[LDA] Sn2GeSi (R3m), (11-20) surface, 4.3 Å film, hydrogen-capped: CBM depth below vacuum = 3.10 eV
[r2SCAN+D3(BJ)] ordered InSe0.5S0.5 (#186), 2D sheet, 3-layer slab (remark: doubtful): CBM depth below vacuum = 4.47 eV
[PBE] Al2CO (P-6m2), (11-20) surface, 3.5 Å film: CBM depth below vacuum = 2.96 eV
[PBEsol] ordered Hf0.5Zr0.5O2, (010)-cut slab, approximately 10 Å thick, indexed in the ordered unit cell, with Se on the outermost O sites: CBM depth below vacuum = 4.59 eV
[r2SCAN] GaCl2 (Pnna), (001) surface, 14.2 Å film: CBM depth below vacuum = 3.06 eV
[PBE] Si5CGe4 (#44), (100) slab, 3.7-Å-thick slab: CBM depth below vacuum = 4.21 eV
[PBE] ScNaCs2F6 (#225), (110) slab, 6.1-Å-thick slab: CBM depth below vacuum = 0.98 eV
[PBE] Sc2InN3 (Immm), (010) surface, 6.8 Å film: CBM depth below vacuum = 2.66 eV
[HSE06] ordered AlP0.75As0.25 (#8), (010) slab, 9.8-Å-thick slab: CBM depth below vacuum = 4.49 eV
[r2SCAN] AlN, (10-10)-cut slab, approx. thickness 8 Å, B instead of the outermost Al: CBM depth below vacuum = 2.99 eV
[HSEsol] 4H-Ge, (0001) slab, 13.4 Å slab, dangling bonds saturated with H: CBM depth below vacuum = 3.76 eV
[LDA] BSbO4 (I-4), (100) surface, 7.2 Å film: CBM depth below vacuum = 4.11 eV